{"compound": "reaction MoO2Cl2(g) + CH3OH(g) → Mo(s) + CO2(g) + 2 HCl(g) + H2O(g)", "method": "ωB97M(2) with measured sublimation enthalpies", "remark": "the same calculation in ωB97M-V missed its lab check", "ΔH_rxn(298 K) [eV]": 0.33}
{"compound": "reaction RhCp(CO)2(g) + 19/4 H2O2(g) → Rh(s) + 3/4 CpH(g) + 13/4 CO2(g) + 5 H2O(g)", "method": "CCSD(T) with measured sublimation enthalpies", "ΔH_rxn(298 K) [eV]": -16.38}